Tl3BSe3 [P21/m], N on Se's site, site 4f at 0.25 0.58 0.17, in the growth that favours it most by r2SCAN+rVV10 with HSE06 band edges → E_form at the VBM (q = +1) 3.91 eV, E_form at the VBM (q = -1) 4.33 eV
monoclinic Mg3Te2Se [Cc, #9], electron self-trapping by r2SCAN+rVV10 (remark: no self-trapped carrier was found) → polaron stabilization energy 0.00 eV